formula & symmetry & system & functional & remark & formation energy [eV atom⁻¹] & expt. \\
\hline
monoclinic Ba$_{2}$BiSbO$_{6}$ & - & - & BEEF-vdW & doubtful: it includes the strain energy of another functional's geometry & -2.12 & - \\
Hf$_{2}$Ir & No. 227 & - & r²SCAN & - & -0.77 & - \\
Ba$_{5}$Ca & No. 189 & - & PBEsol & - & 0.02 & - \\
PrTeCl & P4/nmm & - & r²SCAN & - & -2.29 & - \\
Y$_{6}$Mg$_{3}$ZnGa$_{2}$ & No. 8 & - & HSE06 & - & -0.38 & - \\
Pd$_{4}$SnPb & No. 31 & - & r²SCAN & doubtful: it includes the strain energy of another functional's geometry & -0.38 & - \\
Hf$_{6}$AlAs$_{2}$ & No. 189 & - & r²SCAN & - & -0.70 & - \\
NaAuSe2 & P21/c & - & r²SCAN & - & -0.61 & - \\
CdCoOS & No. 129 & - & r²SCAN & doubtful & -0.74 & - \\
Fe$_{9}$Mo$_{3}$Co$_{2}$ & No. 38 & - & PBEsol & - & 0.08 & - \\
Hf$_{5}$Fe$_{4}$Al & No. 123 & - & PBEsol & - & -0.33 & - \\
In6GaAs3Sb4 & Cm & - & PET-MAD-S 1.6+D3(BJ) (machine-learned potential) & - & -0.25 & - \\
Y$_{3}$Ga$_{2}$Ge$_{2}$ & No. 12 & - & PBEsol & - & -0.82 & - \\
Lu$_{2}$ZrO$_{5}$ & No. 63 & - & PBEsol & - & -3.56 & - \\
SrMgAg$_{2}$In$_{2}$ & No. 164 & - & WC & doubtful: it includes the strain energy of another functional's geometry & -0.31 & - \\
Li$_{3}$Nb$_{2}$VCo$_{3}$Al$_{3}$ & No. 9 & - & PET-OMat-S (machine-learned potential) & - & -0.17 & - \\
SrCaScAg$_{4}$Ge$_{3}$ & No. 24 & - & PET-MAD-S 1.6 (machine-learned potential) & - & -0.36 & - \\
Pd$_{5}$Au & No. 12 & - & HSE06 & doubtful: it includes the strain energy of another functional's geometry & -0.04 & - \\
Zr$_{3}$PdNiCuAl$_{3}$ & No. 174 & - & BEEF-vdW & - & -0.59 & - \\
Sb$_{4}$S$_{2}$SeTe$_{3}$ & No. 8 & 2D form, 1 layer thick & rVV10 & - & -0.11 & - \\
In$_{3}$TiSn$_{2}$O$_{6}$ & No. 12 & - & MACE-MPA-0 (machine-learned potential) & - & -1.44 & - \\
LaI$_{3}$ (lanthanum triiodide) & No. 63 & - & rVV10 & - & -1.95 & formation enthalpy = -668.9 kJ/mol, or -1.733 eV/atom (298 K) \\
Y5SnSe4 & I4/m & - & SevenNet-0 (machine-learned potential) & - & -1.59 & - \\
K$_{3}$ScTa$_{2}$O$_{9}$ & No. 164 & - & HSE06 & - & -2.41 & - \\
Zr3Co2PtAl3 & P-62m & - & rVV10 & doubtful: it includes the strain energy of another functional's geometry & -0.70 & - \\
VPt$_{2}$S$_{4}$Te$_{2}$ & No. 12 & 2D form, 1 layer thick & r2SCAN+D3(BJ) & - & -0.41 & - \\
LaY$_{5}$As$_{6}$ & No. 12 & - & PET-MAD-S 1.6 (machine-learned potential) & - & -1.82 & - \\
ZrIrPdAl & No. 216 & - & OFR2 & - & -0.87 & - \\
B2 GdCu & - & - & PET-OMat-S (machine-learned potential) & - & -0.21 & - \\
ScZr2Rh4Zn & R-3m & - & PET-MAD-S 1.6 (machine-learned potential) & - & -0.91 & - \\
SrCaCr$_{2}$O$_{8}$ & No. 12 & - & PBEsol & - & -2.41 & - \\
Y4Zn4AlPb & P4/m & - & r²SCAN & - & -0.50 & - \\